Calculated properties

r²SCAN gives LiEu2Si3 in C2/m an atomic volume of 22 Å^3/atom. GW (G₀W₀@r²SCAN) predicts that MgIn2Se4 in I-4 has a calculated bandgap of 2.8 eV.